{"compound": "Mg2LaAg", "space_group": "F-43m", "method": "PET-OMAD-S (machine-learned potential)", "ΔH_f [eV/atom]": -0.13}